At the SCAN+rVV10 level, In4PAsSb2 (P-4m2) shows a ΔE$_{f}$ of -0.18 eV atom⁻¹. According to optB88-vdW, cesium strontium cadmium chloride (Cs$_{2}$SrCdCl$_{6}$) (Fm-3m) has a computed band gap of 4.03 eV. At the vdW-DF2 level, ordered Sr$_{0.5}$Ca$_{0.5}$O (R-3m) shows a computed band gap of 3.46 eV. According to optB88-vdW, Ba2LaRuO6 (R-3) (-2% uniaxial strain along [11-20]) (remark: not the ground state) has a magnetic moment per atom of 0.30 μB/atom. According to DFT-PBEsol, HfTa2WO10 (P4mm) (+1.8% shear strain between [110] and [001]) has a computed band gap of 1.67 eV. According to LAK, PbZn3Se2Te2 (Amm2) has a ΔE$_{f}$ of -0.61 eV atom⁻¹. According to r2SCAN+D4, Ag$_{2}$ZnSiS$_{4}$ (Pmn2$_{1}$) (remark: doubtful: it includes the strain energy of another functional's geometry) has a ΔE$_{f}$ of -0.66 eV atom⁻¹. According to r2SCAN+rVV10, Cs2MnF2Cl4 (I4/mmm) has an average volume per atom of 26.3 Å3/atom. Experimentally, CdIn2S4 (spinel, Fd-3m) has a highest zone-centre phonon of 374 cm⁻¹ (76 K, A1g, Raman). According to hybrid DFT (HSE06), CdIn$_{2}$S$_{4}$ (cadmium indium sulfide) (I4/m) (remark: without LO-TO splitting) has a maximum zone-center phonon frequency (no LO-TO splitting) of 344 cm-1. According to DFT (r2SCAN), ordered Ba$_{0.5}$Ca$_{0.5}$IrN (P-4m2) has a lattice parameter a of 3.747 angstrom, a c-axis lattice parameter of 7.943 angstrom, a ρ$_{calc}$ of 8.784 g/cm3 and a mean NN distance of 2.161 angstrom. At the DD-r2SCANH level, Mg$_{3}$NAs (Pm-3m) (in the Mg$_{3}$NSb lattice) shows a computed band gap of 1.86 eV. According to hybrid DFT (HSE06), SrCu$_{2}$SiS$_{3}$Se (P1) (+1.6% biaxial strain in (001), no Poisson relaxation) has a computed band gap of 2.68 eV. According to BEEF-vdW, Fr$_{2}$Ga$_{2}$As$_{2}$O (C2/m) has a lowest optical phonon frequency at Γ (imaginary shown as negative) of 34.21 cm-1. According to MACE-MPA-0 (machine-learned potential), PdCu$_{2}$ intermetallic (C2/m) (under uniaxial strain of +2.4% in the [100] direction) has an average volume per atom of 13.3 Å3/atom. According to DFT-PBEsol, Hg3Zn2Te5 (I-4m2) (+2.4% uniaxial strain along [001], other dimensions held) (remark: without LO-TO splitting) has a maximum zone-center phonon frequency (no LO-TO splitting) of 175 cm-1. At the DFT-PBEsol level, PdCu$_{5}$ intermetallic (P-62m) (in the PdZn$_{5}$ lattice) shows a basal-plane resistivity due to electron-phonon scattering at 300 K of 4.648 uOhm cm, a ρ$_{ph}$(300 K) along c of 5.555 uOhm cm, an electron-phonon coupling constant λ of 0.210 and an electron mean free path (EMFP) at 300 K of 18.34 nm.